Within hybrid DFT (HSE06), Cu$_2$NiSe$_3$ (#187) (at 3 GPa) is found to have a calculated energy band gap of 0.00 eV.